DFT results

harmonic transition-state theory on r2SCAN+rVV10//rev-vdW-DF2 run on CH3C(O)CHC(CH2)O(ads) → CH2C(O)CHC(CH2)O(ads) + H(ads) on the Ru(10-15) surface (remark: the same calculation in rev-vdW-DF2 missed its lab check on barriers) finished: log10 of the forward rate constant in s⁻¹ (200 °C) = 11.3, log10 of the forward rate constant in s⁻¹ (300 °C) = 11.5, log10 of the forward rate constant in s⁻¹ (400 °C) = 11.6, log10 of the backward rate constant in s⁻¹ (300 °C, per site at unit coverages) = 4.6
harmonic transition-state theory on r2SCAN+rVV10//rev-vdW-DF2 run on the reaction CH3OH* → CH3O* + H* on Mo(110) precovered with 10.7 F per nm², 1.12 nm² cell (remark: the same calculation in rev-vdW-DF2 missed its lab check on clean surfaces' barriers; the layer rearranges into a lower form than its reference; the layer has a lower arrangement that the search missed; the barrier may be too high, as the path starts above the reactants' lowest state; counts from the reactant's rearranged layer; the top may be too high, as its layer is in a higher form than the reactant's) finished: log10 of the forward rate constant in s⁻¹ (200 °C) = 7.9, log10 of the forward rate constant in s⁻¹ (300 °C) = 8.8, log10 of the forward rate constant in s⁻¹ (400 °C) = 9.5